Computed values

compound  symmetry  case  theory  remark  resistivity ρ at 300 K [micro-ohm cm]
Ag2Cu  #194  on the lattice of Pt2Cu  GGA-PBEsol  -  2
HfPtRhZn  #119  -  GGA-PBEsol  -  9
Pt2SSeTe2  #6  -  r²SCAN  doubtful  58
N2PSeTi4  #187  -  GGA-PBEsol  -  19
Al3Hf2Ta2  #191  -  GGA-PBEsol  doubtful: two programs disagree under PBEsol  46
Ru3W  #123  -  GGA-PBEsol  -  16
LaSnZn  #129  on the lattice of MgLaSn  r²SCAN  -  159
Hf2Si2TaZr  #42  -  r²SCAN  -  26
AlNbRh2  #123  -  GGA-PBEsol  -  12
Rh2ScZr  #123  -  r²SCAN  -  21
Sr4Ag  Pm-3m  -  GGA-PBEsol  -  18
Ta5Zr  #65  -  GGA-PBEsol  -  37
AgAlSr2  #225  on the lattice of Sr2AgZn  GGA-PBEsol  -  36
Y3InN  Pm-3m  -  r²SCAN  -  25
TaNb2Au3  P4/mmm  -  GGA-PBEsol  -  14
GeTa2W3  #166  -  GGA-PBEsol  -  22